DFT results

Task: estimate the r2SCAN+U result for Zn3Fe3(AsO4)4 in P21/c.
Answer: average volume of zinc atoms by Bader partitioning 9.9 Å³, average volume of iron atoms by Bader partitioning 11.0 Å³, average volume of arsenic atoms by Bader partitioning 7.9 Å³ and average volume of oxygen atoms by Bader partitioning 14.5 Å³

Q: What does DFT-r2SCAN give for Co2WAl in P4/mmm?
A: The average volume of cobalt atoms by Bader partitioning is 14.7 Å³, the average volume of tungsten atoms by Bader partitioning is 14.6 Å³ and the average volume of aluminum atoms by Bader partitioning is 5.5 Å³.

Q: What does DFT-r2SCAN give for Ba2Zn3Al4Sn in P-4m2?
A: The Vzz(Ba) is -4.05 ×10²¹ V/m², the electric field gradient asymmetry η at the barium nucleus is 0.93, the magnitude of CQ(Ba) is 23.1 MHz, the position of the highest-frequency peak in the barium NQR spectrum is 13.1 MHz, the Vzz(Sn) is -12.2 ×10²¹ V/m² and the electric field gradient asymmetry η at the tin nucleus is 0.00.

Q: What does DFT-r2SCAN give for AgMnPaS4 in Imma?
A: The max. atomic-sphere spin moment ms is 4.26 Bohr magnetons and the energy difference E_non-AM − EAM between the most stable non-altermagnetic and altermagnetic orders is -7.9 meV per magnetic atom.